PBE0-D3(BJ)//ωB97X-D3(BJ) gives the gas-phase dissociation NbCl5(OMe2) → NbCl5 + Me2O (remark: not checked against measurements) an energy required to break the bond at T = 0 K of 0.69 eV.